When a-InGaZnO (In:Ga:Zn = 1:4:1) with one O atom replaced by N (O site originally coordinated by three Ga atoms at 1.80, 1.81 and 2.03 Å) is calculated with HISS (remark: a learned potential made the glass; not checked against measurements, and a related check on crystals missed; a single hole may be bound too weakly; one site in one model; includes a lasting rearrangement of the glass), the effective correlation energy U is 0.18 eV.